Computed values

Formula; Symmetry; Method; Electronic contribution to the dielectric constant from r2SCAN; measured
Ta4Ag2O11; R-3c, #167; r²SCAN; 5.51; -
BeAg2SiTe4; I-42m, #121; r²SCAN; 9.48; -
ZnAlAsS; Pmm2; r²SCAN; 6.89; -
Ga2SiS; I-42d, #122; r²SCAN; 10.20; -
Sc2Sr3Ge3O12; Ia-3d, #230; r²SCAN; 3.53; -
B3 beryllium telluride; -; r²SCAN; 6.87; electronic permittivity 7 (zinc blende, 298 K, infrared reflection)
ZnCu2SiTe2Se2; C2, #5; r²SCAN; 9.77; -
SnMgAsP; I212121, #24; r²SCAN; 8.83; -
Cu3SbS3; P212121, #19; r²SCAN; 9.71; -
LiAgGa2Te4; I-4; r²SCAN; 8.02; -
LaCO; C2/m; r²SCAN; 4.37; -
melilite-type ZnSr2Ge2OS6; -; r²SCAN; 4.54; -